DFT results

Compound  Space group  System  Theory  Remark  E_form of the lowest-energy stoichiometric antisite pair [eV]
CaCu₁₂  I4/mmm, tetragonal  -  r²SCAN  -  2.42
NaLiS  P4/nmm, tetragonal  -  r²SCAN  -  0.99
In₆WO₁₂  R-3, rhombohedral  -  r²SCAN  -  1.62
Y₂AlSi₂  Immm, orthorhombic  elements: metals  PBEsol  -  1.10
ZnInAlS₄  I-4, tetragonal  -  r2SCAN+rVV10  -  0.20
ScSbTe₃  R3m, rhombohedral  elements: metals  r2SCAN+rVV10  -  -0.06
Hg4BeTe5  I-4  elements: metals  r2SCAN+rVV10  -  0.26
TlTmTe2  R-3m  -  r2SCAN+rVV10  -  2.20
Fe₃Co₄Ge₂  P-3m1, trigonal  elements: metals  r²SCAN  -  -0.13
Ag₂GaBS₄  I-4, tetragonal  -  r²SCAN  -  0.52
Ag2BeSnSe4  I-4  -  r²SCAN  -  0.87
Ca₅Sn₂  Cccm, orthorhombic  -  r²SCAN  another defect is cheaper  2.76
Li₂Ca  Fd-3m, cubic  -  r²SCAN  -  0.55
Y₄PtTe  P2₁/m, monoclinic  elements: metals  r²SCAN  -  1.54
TbRhAs  Pnma, orthorhombic  -  r²SCAN  another defect is cheaper  2.57
CaAg6Al2  P4/mmm  -  r²SCAN  -  0.06
Co₄GaGe₃  R3, rhombohedral  -  r²SCAN  -  0.03
Mn₂Fe  I4/mmm, tetragonal  -  r²SCAN  -  -0.08
TiCuAl  Imma, orthorhombic  -  r²SCAN  -  0.18
ScZr2Ni2  C2/m  -  r²SCAN  -  0.08
Sr₃Ge₂As₄  C2/c, monoclinic  elements: metals  r²SCAN  -  1.55
Y₂RhSi  Amm2, orthorhombic  elements: metals  r²SCAN  -  0.56
CaAl2As2  R-3m  -  r²SCAN  -  3.66
AuIrTe₄  P2/m, monoclinic  -  r2SCAN+rVV10  -  1.31
SrPd2As2  I4/mmm  -  r2SCAN+rVV10  -  1.87
Co13Ni2  P-1  -  r²SCAN  -  -0.05
NiPtGa  C2/m  -  r²SCAN  -  0.28
LaPd₆Si₄  P-6m2, hexagonal  -  r²SCAN  -  1.15
Tb₄ZnSi₃  Pmm2, orthorhombic  -  r²SCAN  -  -0.35
Ca₂MgPt₂  Immm, orthorhombic  -  r²SCAN  -  1.09
Fe₃Co₃Ge₂  Pmmm, orthorhombic  -  r²SCAN  -  -0.20
YFeCo₃B  P6/mmm, hexagonal  -  r²SCAN  -  0.34